Calculated properties

Calculations on Lu7ScHf6N14 (R-3) with GGA-PBEsol yield a resistivity at 300 K of a square wire 8 nm wide of 27.4 μΩ cm.